First-principles data

PtCuSn2 (space group Pnnm); PBE; E_f -0.32 eV/atom
TiCrCl6 (space group C2), 2D slab, 1 layer; rev-vdW-DF2; E_f -1.46 eV/atom
In3AlS6 (space group R3); r2SCAN; E_f -0.85 eV/atom
Ta4NbMoC6 (space group Cm); PBEsol; E_f -0.55 eV/atom
NaTiWO4 (space group P3m1); r2SCAN+D3(BJ); E_f -2.29 eV/atom
Al2InGaTe3Se (space group Immm); PBEsol; E_f -0.27 eV/atom
TaNbMo2Se8, 2D slab; PBE; E_f -0.75 eV/atom
Sn3PtS2Se6, 2D slab; PBEsol; E_f -0.37 eV/atom
MgTi2O4 (space group Cmcm); PBEsol (remark: doubtful: it includes the strain energy of another functional's geometry); E_f -2.93 eV/atom
Cd8Zn3HgS2Se10 (space group P1); r2SCAN; E_f -0.74 eV/atom
Cd2MgZnSn4O12 (space group R3); PBE+D3(BJ); E_f -1.53 eV/atom
W2MoS3Se3 (space group Cm), 2D slab, 1 layer; optB86b-vdW (remark: doubtful: it includes the strain energy of another functional's geometry); E_f -0.72 eV/atom
Al6As5P (space group P31m); PBE; E_f -0.50 eV/atom
Sn3Te2 (space group P21/m); PBE; E_f -0.09 eV/atom
Ta3Se2S2 (space group Cm); LDA (remark: doubtful: it includes the strain energy of another functional's geometry); E_f -0.93 eV/atom
IrCoGeSi (space group P21); PBEsol (remark: doubtful: it includes the strain energy of another functional's geometry); E_f -0.43 eV/atom
Co2Ni2Cu (space group R-3m); MACE-MPA-0 (machine-learned potential); E_f 0.04 eV/atom
Y2TaNbO8 (space group P2); PBE; E_f -3.20 eV/atom
Sc2F3Br3 (space group R3); PET-MAD-S 1.6 (machine-learned potential) (remark: doubtful: it includes the strain energy of another functional's geometry); E_f -3.08 eV/atom
HfZrGe2S2 (space group P4mm); r2SCAN; E_f -1.26 eV/atom
1T-hafnium(IV) selenide, 2D slab, 1 layer; LDA; E_f -1.28 eV/atom
orthorhombic tungsten hemicarbide; AM05 (remark: doubtful: it includes the strain energy of another functional's geometry); E_f -0.10 eV/atom [experimental value: W2C (P-3m1): formation enthalpy = -26.4 kJ/mol (298 K)]
wurtzite cuprous hydride; PET-OMAD-S (machine-learned potential); E_f 0.08 eV/atom [experimental value: formation enthalpy = 21 kJ/mol (298 K, polymeric solid)]
Ru2CoPt4Ge2Si2 (space group P3m1); optB86b-vdW (remark: doubtful: it includes the strain energy of another functional's geometry); E_f -0.21 eV/atom
monoclinic aluminum orthoniobate; LDA; E_f -3.23 eV/atom
cubic trisodium bismuthide; PET-OMat-S (machine-learned potential); E_f -0.35 eV/atom [experimental value: Na3Bi (hexagonal, P63/mmc): formation enthalpy = -45.5 kcal/mol (298 K)]
BST 50/50 (space group Amm2); MACE-MPA-0 (machine-learned potential); E_f -3.26 eV/atom
MgS2 (space group R-3m); r2SCAN; E_f -1.03 eV/atom
CdZn3S3O (space group Amm2); SevenNet-l3i5 (machine-learned potential); E_f -0.76 eV/atom
SnGe (space group R-3m); PBEsol; E_f 0.02 eV/atom
rutile titanium(IV) oxide (space group P42/mnm); LDA; E_f -3.43 eV/atom [experimental value: formation enthalpy = -912 kJ/mol (rutile, 298 K)]
In2AlSb2As (space group P3m1); SevenNet-0 (machine-learned potential); E_f -0.19 eV/atom